Simulation summary

formula & symmetry & theory & rigidity modulus [GPa] & elastic modulus [GPa] & Poisson's ratio & mass per unit volume [g cm⁻³] & bulk modulus of elasticity [GPa] & A^U \\
\hline
SrPt2ZnGa2 & P-3m1 & r2SCAN & 28.4 & 77.1 & 0.36 & 9.70 & 85.3 & 1.9 \\
Sr4MgRh3O12 & Im-3m & r2SCAN & 74.8 & 193 & 0.29 & 5.96 & 152 & 0.02 \\
La$_6$Mg$_5$Bi & No. 65 & r2SCAN & 19.8 & 50.5 & 0.28 & 5.09 & 37.5 & 2.5 \\
Y$_2$ScAgO & No. 123 & r2SCAN & 52.3 & 132 & 0.26 & 5.79 & 90.2 & 0.10 \\
Pt$_2$InSn & No. 187 & r2SCAN & 41.2 & 113 & 0.37 & 12.8 & 138 & 2.9 \\
C$_{14}$H$_{18}$N$_{12}$O$_8$Zn & No. 2 & r²SCAN+rVV10 & 6.5 & 17.1 & 0.31 & 1.78 & 12.9 & 6.8 \\
YMg$_2$Pt & No. 63 & r2SCAN & 32.2 & 84.1 & 0.31 & 6.34 & 72.3 & 0.63 \\
La$_2$NiN$_3$ & No. 71 & r2SCAN & 82.8 & 211 & 0.27 & 7.12 & 155 & 0.10 \\
zirconium(I) bromide & No. 166 & r²SCAN+rVV10 & 16.0 & 42.7 & 0.33 & 5.66 & 37.4 & 1.8 \\
MnSnF$_4$ & No. 2 & r²SCAN+U & 24.0 & 54.8 & 0.14 & 4.73 & 22.6 & 1.0 \\
Sr$_2$Rh$_3$Cu & No. 166 & r2SCAN & 39.3 & 104 & 0.33 & 8.07 & 98.9 & 0.22 \\
Sc$_3$Al & No. 194 & r2SCAN & 46.3 & 113 & 0.22 & 3.07 & 67.5 & 0.02 \\